Relaxed structures from a DFT study of the gas-phase protolysis AlF3 + CH3C(O)OH → Al(CH3C(O)O)F2 + HF

They can include metastable forms and fragments. Learned potentials proposed many of the starting structures.

A free molecule (1 Al, 2 C, 2 F, 3 H and 2 O atoms, singlet), relaxed in ωB97X-D3(BJ):
10
pbc="F F F"
Al -1.156 1.529 -0.37
C 1.028 -1.378 0.332
H 0.971 -2.112 -0.481
H 0.773 -1.827 1.3
H 2.059 -0.994 0.387
C 0.132 -0.221 0.049
O -0.365 0.503 0.982
O -0.17 0.137 -1.143
F -0.483 3.018 -0.567
F -2.788 1.345 -0.488

The reactants' complex (1 Al, 2 C, 3 F, 4 H and 2 O atoms, singlet), relaxed in ωB97X-D3(BJ):
12
pbc="F F F"
Al -0.528 -0.485 -2.043
F 0.149 1.078 -2.207
F -2.161 -0.514 -2.292
F 0.411 -1.672 -2.707
C 0.256 -0.128 2.068
H -0.728 0.128 2.494
H 0.42 -1.203 2.212
H 1.026 0.469 2.57
C 0.207 0.182 0.608
O -0.295 -0.632 -0.197
O 0.681 1.334 0.246
H 0.564 1.444 -0.751
